Calculated properties

Ag2Se [Cmcm], (100) surface, 9.0 Å film; WC (remark: doubtful: it includes the strain energy of another functional's geometry); surface energy per unit area: 0.23 J m-2